DFT results

MgBe5S2Te4 in P3m1, -3% uniaxial strain along [0001]
functional: r2SCAN meta-GGA
remark: without LO-TO splitting
highest phonon wavenumber at q = 0 (without LO–TO splitting): 639 cm^-1

GaAl$_{3}$N$_{4}$ in R3m
functional: r²SCAN+D3(BJ)
remark: without LO-TO splitting
highest phonon wavenumber at q = 0 (without LO–TO splitting): 851 cm^-1

B19 TiPt
functional: MACE-MPA-0 (machine-learned potential)
remark: without LO-TO splitting
highest phonon wavenumber at q = 0 (without LO–TO splitting): 221 cm^-1

Sr$_{3}$CaH$_{8}$ in I4/mmm
functional: DFT (PBEsol)
remark: without LO-TO splitting
highest phonon wavenumber at q = 0 (without LO–TO splitting): 1021 cm^-1

Ca$_{2}$Cu$_{2}$In in Immm
functional: PET-OMat-S (machine-learned potential)
remark: without LO-TO splitting
highest phonon wavenumber at q = 0 (without LO–TO splitting): 179 cm^-1

δ-Pd$_{2}$Al$_{3}$ in P$\bar{3}$m1, (11$\bar{2}$0) plane strained biaxially by -1%
functional: DFT (PBEsol)
remark: without LO-TO splitting
highest phonon wavenumber at q = 0 (without LO–TO splitting): 352 cm^-1

Ba2LuTaO6 in Fm-3m
functional: DFT (PBEsol)
remark: without LO-TO splitting
highest phonon wavenumber at q = 0 (without LO–TO splitting): 820 cm^-1

Ga$_{2}$NP in P$\bar{4}$m2
functional: r2SCAN meta-GGA
remark: without LO-TO splitting
highest phonon wavenumber at q = 0 (without LO–TO splitting): 551 cm^-1

antiperovskite Sr3SnO in Pm-3m, +2.4% biaxial strain in the (001) plane, other dimensions held
functional: r2SCAN meta-GGA
remark: without LO-TO splitting
highest phonon wavenumber at q = 0 (without LO–TO splitting): 250 cm^-1

PbHg4Se2Te3 in I-4m2
functional: PET-MAD-S 1.6 (machine-learned potential)
remark: without LO-TO splitting
highest phonon wavenumber at q = 0 (without LO–TO splitting): 147 cm^-1

Y6As2PSb3 in C2/m
functional: MACE-MPA-0 (machine-learned potential)
remark: without LO-TO splitting
highest phonon wavenumber at q = 0 (without LO–TO splitting): 231 cm^-1

CsAlSe$_{3}$ in Cc
functional: r2SCAN meta-GGA
remark: without LO-TO splitting
highest phonon wavenumber at q = 0 (without LO–TO splitting): 405 cm^-1